First-principles data

| formula | space group | functional | result | lab value |
|---|---|---|---|---|
| Mo3Y2Si4 | P21/c | r²SCAN | ρ_calc 6.36 g cm⁻³; energy relative to the most stable decomposition products 7 meV per atom; cohesive energy of the solid 5.55 eV per atom; DOS at EF 0.32 per eV per atom | - |
| Gd2CoSi2 | C2/m | r²SCAN | ρ_calc 7.38 g cm⁻³; energy relative to the most stable decomposition products 33 meV per atom; cohesive energy of the solid 5.14 eV per atom; DOS at EF 0.58 per eV per atom | - |
| TaZrN2 | P4/mmm | LDA | ρ_calc 11.47 g cm⁻³; energy relative to the most stable decomposition products 151 meV per atom; DOS at EF 0.38 per eV per atom | - |
| B20 ruthenium monosilicide | - | r²SCAN | ρ_calc 8.24 g cm⁻³; energy relative to the most stable decomposition products -77 meV per atom; cohesive energy of the solid 6.14 eV per atom | density = 8.3 g/cm³ (cubic, T^4) |